DFT results

crystal, space group, case, method, remark, result
Cu (copper), #225, "adsorbed Si* on the (111) facet, unreconstructed stepped (557) surface with 12.4 Å wide terraces and close-packed A-type steps ({100}-type microfacets), one Si every 7.6 Å along the step direction", DFT (PBEsol), the same calculation in r2SCAN+rVV10 missed its lab check, "E_terrace − E_step (total energies at the most stable site of each kind, positive if the step is preferred) 1.05 eV; change in step energy per unit length on moving Si from the terrace to the step -138 meV/Å; base-10 logarithm of the occupation of the most favourable step site relative to the most favourable terrace site (dilute Boltzmann approximation, 25 °C) 17.7; base-10 logarithm of the occupation of the most favourable step site relative to the most favourable terrace site (dilute Boltzmann approximation, 200 °C) 11.2; base-10 logarithm of the occupation of the most favourable step site relative to the most favourable terrace site (dilute Boltzmann approximation, 400 °C) 7.8"
Ru, P63/mmc, "adsorbed atomic I on the (0001) surface, unreconstructed, with the A step (close-packed, with a square microfacet), on the vicinal (01-19) surface with terraces 10.5 Å wide on average, between A and B steps in turn, one I per 8.1 Å of step", RPBE on rescaled PBEsol geometries, the same calculation in r2SCAN+rVV10 missed its lab check; the binding is too near zero to tell its sign, "E_terrace − E_step (total energies at the most stable site of each kind, positive if the step is preferred) 0.02 eV; change in step energy per unit length on moving I from the terrace to the step -2 meV/Å; base-10 logarithm of the occupation of the most favourable step site relative to the most favourable terrace site (dilute Boltzmann approximation, 25 °C) 0.3; base-10 logarithm of the occupation of the most favourable step site relative to the most favourable terrace site (dilute Boltzmann approximation, 200 °C) 0.2; base-10 logarithm of the occupation of the most favourable step site relative to the most favourable terrace site (dilute Boltzmann approximation, 400 °C) 0.1"
Pt (platinum), #225, "Co solute atom at the (111) surface, cobalt coverage of one atom per 8.3 Å of step, on unreconstructed vicinal (332) with terraces of width 12.8 Å and close-packed B steps exposing triangular microfacets", RPBE on rescaled PBEsol geometries, the same calculation in r2SCAN+rVV10 missed its lab check; the binding is too near zero to tell its sign, "E_terrace − E_step (total energies at the most stable site of each kind, positive if the step is preferred) 0.01 eV; change in step energy per unit length on moving Co from the terrace to the step -2 meV/Å; base-10 logarithm of the occupation of the most favourable step site relative to the most favourable terrace site (dilute Boltzmann approximation, 25 °C) 0.2; base-10 logarithm of the occupation of the most favourable step site relative to the most favourable terrace site (dilute Boltzmann approximation, 200 °C) 0.1; base-10 logarithm of the occupation of the most favourable step site relative to the most favourable terrace site (dilute Boltzmann approximation, 400 °C) 0.1"